Simulation summary

Calculations on a (101)-oriented surface of Bi2CoTi4 [I4/mcm] (4.4 Å thick layer) with DFT-r2SCAN yield a density of states within about 0.2 eV of the Fermi level of 0.992 states/eV per atom.
Calculations on a (100) film of Zn2Pd2Zr (slab thickness of about 11 Å, indexed in the ordered cell, Pd atoms nearest the surface replaced with Ni) with DFT-r2SCAN yield a density of states within about 0.2 eV of the Fermi level of 0.708 states/eV per atom.
Calculations on a (11-20)-oriented surface of PdRbF6 [R-3m] (11.6 Å thick layer) with DFT-HSE06 (remark: doubtful: the cells may be in different spin or electronic states, so their differences needn't come from the stated change) yield a density of states within about 0.2 eV of the Fermi level of 0.442 states/eV per atom.
Calculations on a sheet of TiHf2Se2Te4 [C2/m] (1 layer thick) with rVV10 yield a density of states within about 0.2 eV of the Fermi level of 0.293 states/eV per atom.
With DFT-r2SCAN, we obtain for a (110)-oriented surface of InLa3Ge [Fmmm] (11.6 Å thick layer) a density of states within about 0.2 eV of the Fermi level of 0.890 states/eV per atom.
Calculations on Au2NpSi2 [I4/mmm] with DFT-PBEsol yield a density of states within about 0.2 eV of the Fermi level of 1.698 states/eV per atom, a spin polarisation near the Fermi level of 85.63 % and a largest spin moment on one atom of 3.757 μB.
With DFT-r2SCAN, we obtain for a (110)-oriented surface of AuRhMg2 [Fm-3m] (6.7 Å thick layer) a density of states within about 0.2 eV of the Fermi level of 0.420 states/eV per atom.
With r2SCAN+rVV10, we obtain for IrRuMoO6 [P3m1] a density of states within about 0.2 eV of the Fermi level of 0.252 states/eV per atom, a spin polarisation near the Fermi level of 9.11 % and a largest spin moment on one atom of 1.365 μB.
Calculations on the (110) surface of CoPt2 [I4/mmm] (5.7 Å film) with DFT-r2SCAN yield a density of states within about 0.2 eV of the Fermi level of 0.948 states/eV per atom, a spin polarisation near the Fermi level of -36.42 % and a largest spin moment on one atom of 2.349 μB.
Calculations on a (100)-oriented surface of SnGe3 [P2/m] (H-terminated 13.6 Å slab) with WC yield a density of states within about 0.2 eV of the Fermi level of 0.025 states/eV per atom.
Calculations on Pd3In [P63/mmc] with r2SCAN+rVV10 yield a density of states within about 0.2 eV of the Fermi level of 0.688 states/eV per atom.
Calculations on a (001)-oriented surface of SnCo2Ge [P2_1/c] (13.4 Å thick layer) with HISS yield a density of states within about 0.2 eV of the Fermi level of 0.327 states/eV per atom.
With optPBE-vdW, we obtain for a (11-20)-oriented surface of Hf3N [P6_322] (11.0 Å thick layer) a density of states within about 0.2 eV of the Fermi level of 0.957 states/eV per atom.
With DFT-PBEsol, we obtain for a (10-10)-oriented surface of Ti3Hf3GeSi2 [P-62m] (6.0 Å thick layer) a density of states within about 0.2 eV of the Fermi level of 1.464 states/eV per atom.
With DFT-HSE06, we obtain for Cu8Ag [R-3] a density of states within about 0.2 eV of the Fermi level of 0.233 states/eV per atom.
Calculations on the (110) surface of Y2CuGa [Fm-3m] (7.4 Å film) with DFT-HSE06 yield a density of states within about 0.2 eV of the Fermi level of 0.527 states/eV per atom.
With DFT-HSE06, we obtain for a (110)-oriented surface of GaZnSc2 [Fm-3m] (11.7 Å thick layer) a density of states within about 0.2 eV of the Fermi level of 0.664 states/eV per atom.
Calculations on the (101) surface of Mg3Au2In [P4/mmm] (6.3 Å film) with DFT-HSE06 yield a density of states within about 0.2 eV of the Fermi level of 0.394 states/eV per atom.
Calculations on a (100)-oriented surface of NbSiSb [P4/nmm] (5.4 Å thick layer) with AM05 yield a density of states within about 0.2 eV of the Fermi level of 0.838 states/eV per atom.
Calculations on Mn2La3N5 [Immm] with DFT-r2SCAN (remark: not the ground state) yield a density of states within about 0.2 eV of the Fermi level of 0.550 states/eV per atom, a spin polarisation near the Fermi level of 54.16 % and a largest spin moment on one atom of 2.865 μB.
Calculations on a (001) film of NiTi3 (~8 Å thick, outermost Ni replaced by Pt) with DFT-PBEsol yield a density of states within about 0.2 eV of the Fermi level of 1.444 states/eV per atom, a spin polarisation near the Fermi level of 1.69 % and a largest spin moment on one atom of 0.097 μB.
Calculations on the (110) surface of Fe3PtPd2 [Pmmm] (6.5 Å film) with DFT-HSE06 yield a density of states within about 0.2 eV of the Fermi level of 0.279 states/eV per atom and a largest spin moment on one atom of 3.498 μB.
Calculations on a sheet of ScGeSe3 [Cmc21] (1 layer) with DFT (LDA) yield a density of states within about 0.2 eV of the Fermi level of 0.278 states/eV per atom.
Calculations on a (11-20)-oriented surface of InAuSb [P3m1] (6.1 Å thick layer) with r2SCAN+SOC yield a density of states within about 0.2 eV of the Fermi level of 0.344 states/eV per atom.
Calculations on a (110)-oriented surface of SnNbTiHf [P4mm] (12.3 Å thick layer) with OFR2 yield a density of states within about 0.2 eV of the Fermi level of 0.992 states/eV per atom.
With DFT-PBEsol, we obtain for a (001) film of MoCoGe (about 14 Å thick (on the ordered crystal's own axes)) a density of states within about 0.2 eV of the Fermi level of 0.924 states/eV per atom.
Calculations on a (100) film of Ag3Au2 (~10 Å thick, outermost Ag replaced by Cd) with DFT-PBEsol (remark: doubtful) yield a density of states within about 0.2 eV of the Fermi level of 0.310 states/eV per atom.
Calculations on a (10-11)-oriented surface of Sn6Fe6Hf [P6/mmm] (8.1 Å thick layer) with DFT-r2SCAN (remark: not the ground state) yield a density of states within about 0.2 eV of the Fermi level of 0.580 states/eV per atom, a spin polarisation near the Fermi level of -16.29 % and a largest spin moment on one atom of 2.953 μB.
With HSEsol, we obtain for Pd4As [P-42_1c] a density of states within about 0.2 eV of the Fermi level of 0.437 states/eV per atom.
Calculations on InPd2Er [Fm-3m] with WC yield a density of states within about 0.2 eV of the Fermi level of 4.614 states/eV per atom, a mean Fermi velocity of 0.877 10⁵ m/s, a spin polarisation near the Fermi level of -88.61 % and a largest spin moment on one atom of 2.544 μB.
With DFT-PBEsol, we obtain for a (110)-oriented surface of Fe4RuZr5 [P4/mmm] (8.9 Å thick layer) a density of states within about 0.2 eV of the Fermi level of 1.001 states/eV per atom, a spin polarisation near the Fermi level of -43.58 % and a largest spin moment on one atom of 1.256 μB.
Calculations on a (001) film of MoV (~12 Å thick ({100} of the parent cubic lattice), outermost Mo replaced by Cr) with SOGGA (remark: doubtful) yield a density of states within about 0.2 eV of the Fermi level of 0.974 states/eV per atom, a spin polarisation near the Fermi level of 19.98 % and a largest spin moment on one atom of 2.092 μB.